Computed values

According to LAK on r2SCAN geometries, a Ga atom (bonded to 4 O at 1.82 to 1.84 Å) in amorphous In-Ga-Zn oxide (In:Ga:Zn = 2:3:1) (defect-free, quenched sample 6) (remark: such values missed their lab check; a learned potential made the glass) has a C_Q (e²qQ/h) of ⁷¹Ga of 18.7 MHz.
At the r2SCAN with HSE06 band edges level, a Bi substitutional on Te in α-TeO2 in P41212 (at the chemical-potential limit giving the lowest formation energy, Δμ(Bi) = -2 eV, Δμ(Te) = -0.97 eV (elemental references)) (remark: not checked against measurements) shows a defect formation energy of the +1 charge state for EF at the valence band edge of 0.27 eV, a defect formation energy of the -1 charge state for EF at the valence band edge of 2.36 eV and a midgap formation energy of 0.28 eV.
According to DD-r2SCAN, a complex of Zn on a lattice site and a native Si interstitial in Si (total magnetization (μB): 0 for q = +2, 1 for q = +1) (remark: it has rearranged away from the named sites; such barriers missed their lab check, and real ones can be far lower) has a classical hole trapping barrier from configuration-coordinate potential energy curves, defect charge +1 before capture of 1.21 eV and a Marcus barrier height for hole trapping at the defect with charge +1 of 1.36 eV.
At the RPBE at r2SCAN's lattice level, a complex of a Mg substitutional on Al and a Si substitutional on Al in AlN (charge 0, C1 symmetry, atom: the defect's Si, with 4 N as neighbours) shows a highest single-atom vibrational wavenumber with all other atoms frozen of 581 cm-1.
At the DFT-r2SCAN level, β-Ga2O3 (C2/m) with Mn on 4.17% of the Ga sites (1.6×10²¹ cm⁻³) (periodic array of neutral dopants, site beside 6 O, at the undoped r2SCAN lattice, site symmetry m, no spin-orbit coupling) (remark: not checked against measurements; another form is close in energy, and other methods may prefer it; one dopant per cell can't show mixed charge states) shows a number of delocalized host-band carriers per dopant atom of 0.00.
At the HSE06-D3(BJ) on r2SCAN+rVV10 geometries level, one H atom on free-standing graphene with a divacancy whose 4 rim atoms are replaced by O (remark: barely checked against measurements) shows a binding energy at the most stable site (relative to the free atom, positive if bound) of 2.18 eV, a deepest-site energy referenced to half the gas-phase H2 energy, negative if favorable of 0.08 eV and a relative stability vs an adatom on the pristine sheet at the deepest site (negative = more stable) of -1.41 eV.
According to PBEsol ΔSCF on r2SCAN+rVV10 geometries, a C atom (bonded to H and 2 C) of intact adsorbed hexafluoroacetylacetone (enol) on pristine InP (110) facet (adsorbed at a surface density of 0.68 × 10¹⁴ per cm²) (remark: not checked against measurements) has a C 1s core-level shift (CLS) referenced to C bonded to H and 2 C atoms in gas-phase hexafluoroacetylacetone (Hhfac) of -2.71 eV.
At the DFT-HSE06 level, a Pb substitutional on Mg in normal spinel Al2MgO4 shows a ZPL of the conduction-band-to-defect transition (initial charge state +1) of 3.86 eV, a lattice relaxation energy for electron capture by the +1 charge state of 1.14 eV, an average vibrational quantum for electron capture by a centre of charge +1 of 92 meV, a lower limit of the Huang-Rhys parameter for electron capture at q = +1 of 12.4, a classical ΔEb for nonradiative electron capture at charge +1 of 1.63 eV and a photoluminescence peak energy for radiative recombination of a conduction-band electron with the defect in charge state +1 of 2.72 eV.